Computed values

Formula; Space group; System; Theory; Remark; E_f [eV/atom]; experiment
IrCs4S4; C2/m; -; DFT (PBEsol); not the ground state; -0.77; -
Ir2V; I4_1/amd; -; MACE-MPA-0 (machine-learned potential); -; -0.48; -
ordered Li4OBr1.5Cl0.5; Amm2; -; DFT (PBEsol); -; -1.79; -
Y2Se2Te; Immm; -; DFT (PBEsol); -; -1.73; -
CsKNa2Te2; P21/m; -; r2SCAN meta-GGA; -; -1.21; -
Ti3Si2Ge4; C2; -; DFT-LDA; doubtful: it includes the strain energy of another functional's geometry; -0.54; -
Sr2Ca2MgAg; P-1; -; vdW-DF-cx; doubtful: it includes the strain energy of another functional's geometry; -0.10; -
CV2; Pbcn; -; PET-OMAD-S (machine-learned potential); -; -0.55; CV2 (phase not stated): formation enthalpy = -147.5 kJ/mol (298 K)
ordered Cd0.6Zn0.4S0.6Te0.4; I-4m2; -; HSE06 hybrid DFT; -; -0.70; -
Ba2MgSi2O7 (dibarium magnesium disilicate); P-42_1m; -; r2SCAN meta-GGA; -; -3.26; -
ordered In2SSe1.5Te0.5; Pm; sheet, 1 layer; r²SCAN+D4; -; -0.61; -
AlCu2BSe4; I-4; -; DFT (PBEsol); -; -0.35; -
PtHf2Se3Te3; Cm; -; r²SCAN+D3(BJ); -; -0.95; -
Sr3SnGe2F18; Immm; -; DFT (PBEsol); -; -3.08; -
BiSrBaAt; R3m; -; r²SCAN+D4+SOC; doubtful: it includes the strain energy of another functional's geometry; -1.37; -
ordered Mo0.25W0.75Pt; Fmm2; -; r2SCAN meta-GGA; -; -0.27; -
Zr5S2; C2/c; -; r²SCAN+SOC; doubtful: it includes the strain energy of another functional's geometry; -1.04; -
Al2Ca3Ge4; C2/m; -; PET-OMAD-S (machine-learned potential); -; -0.54; -
Os2SrO6; P-31m; -; vdW-DF; doubtful: it includes the strain energy of another functional's geometry; -1.72; -
L12 AgCu3; Pm-3m; -; HSE06 hybrid DFT; doubtful: it includes the strain energy of another functional's geometry; 0.07; -
FeLaSi2; Cmcm; -; HSE06 hybrid DFT; doubtful: it includes the strain energy of another functional's geometry; -0.37; -
LaPtGa2Al; Imm2; -; BEEF-vdW; doubtful: it includes the strain energy of another functional's geometry; -0.83; -
Al3Ni2Ru3Ti2; P4mm; -; r2SCAN meta-GGA; -; -0.74; -
Ir4TiSc3; P4/mmm; -; r2SCAN meta-GGA; -; -1.07; -